Calculated properties

TeSeO6 [R-3], 1 + 1 superlattice by r2SCAN → density 6.020 g/cm³, mean distance to the nearest neighbour 1.814 Å, lattice constant a 4.784 Å, lattice constant c 12.63 Å, mean distance from Te to its 6 nearest neighbours 1.928 Å, mean distance from Se to its 6 nearest neighbours 1.798 Å
Hf2TiRu3Fe3Pb3 [Imm2] by SevenNet-0 (machine-learned potential) (remark: without LO-TO splitting) → top optical phonon 238 cm⁻¹
MgAl2Se4 [I-42m] by HLE16 → mean electronic relative permittivity 4.339, long-wavelength refractive index (mean over directions) 2.083, birefringence (extraordinary less ordinary index) -0.094
Ca4GeTe5 [I4/mmm] by r2SCAN → energy of formation -1.51 eV per atom
Cu2SiO4 [I-42d], -0.8% biaxial strain in the (001) plane by PBEsol (remark: without LO-TO splitting) → top optical phonon 852 cm⁻¹
InB3P4 [Cm] by r2SCAN → energy of formation -0.11 eV per atom
D019 WCo3, -2% uniaxial strain along [0001] by HSE06 → net moment 0.63 μB per atom
AlBAsSb [Pmm2], -0.5% biaxial strain in the (001) plane by PET-MAD-S 1.6 (machine-learned potential) → volume 20.5 Å³ per atom
La2AsTe [R-3m], -0.5% biaxial strain in the (11-20) plane by LDA → lowest optical phonon at the zone centre (negative if imaginary) 105.0 cm⁻¹
Pt6SnPb5 [R32], -2.25% biaxial strain in the (0001) plane by r2SCAN → strain normal to the (0001) plane 1.607 %
LuKO2 [R-3m] by HSE06 → calculated smallest direct gap 2.300 eV
HfV3N4 [I4/mmm] by r2SCAN+D3(BJ) → energy of formation -1.33 eV per atom